First-principles data

wurtz-kesterite CoLi2S4Sn, Ni replacing Li (NiLi) (site 2 of 2), 1 of 8 replaced; r2SCAN+rVV10; energy of substitution 2.31 eV